## Zr4VZn3 (space group P4/mmm)
r²SCAN results
density of states at the Fermi level: 0.30 per eV per atom